First-principles data

interstitial O in amorphous In-Zn oxide (In:Zn = 1:2) (at a site where it rests at charge 0 as a peroxide ion, with O bonded to Zn at 1.97 Å, Zn at 2.08 Å, and O bonded to In at 2.13 Å, In at 2.23 Å, Zn at 2.42 Å) was studied in DFT (r2SCAN) (remark: a learned potential made the glass; not checked against measurements, and a related check on crystals missed; a single hole may be bound too weakly; one site in one model; includes a lasting rearrangement of the glass), where its effective two-electron correlation energy (U_eff) equals -0.34 eV.